orthorhombic LiCuCO3 [Ibca] by r²SCAN => formation enthalpy -1.44 eV/atom
tetragonal Ta4Nb3W [P4/mmm] by r²SCAN => formation enthalpy -0.02 eV/atom
orthorhombic Ba2AlGe2 [Immm] by r²SCAN => formation enthalpy -0.54 eV/atom
monoclinic Th2OsSi2 [C2/m] by r²SCAN+rVV10 => formation enthalpy -0.73 eV/atom
stannite Ag2ZnGeS4 by r²SCAN => formation enthalpy -0.46 eV/atom; vs experimental value: Ag2ZnGeS4 (phase not stated): formation enthalpy = -448.9 kJ/mol (298.15 K, from equilibrium with GeS, Ge and ZnS, extrapolated from about 500 K, EMF of galvanic cells)
tetragonal ScMo2Al4 [I4/mmm] by r²SCAN => formation enthalpy -0.40 eV/atom
tetragonal LaZnIn3 [I4mm] by r²SCAN+rVV10 => formation enthalpy -0.47 eV/atom
Dy2ScNbO7 [Imma] by r²SCAN => formation enthalpy -3.62 eV/atom
NaGeTe2 [P-1] by r²SCAN+rVV10 => formation enthalpy -0.50 eV/atom
cubic ErPd3S4 [Pm-3n] by r²SCAN => formation enthalpy -1.03 eV/atom
VMnGa5 [Cmmm] by r²SCAN => formation enthalpy -0.21 eV/atom
Sc12Al11SbN24 [Pm] by HSE06 => formation enthalpy -1.47 eV/atom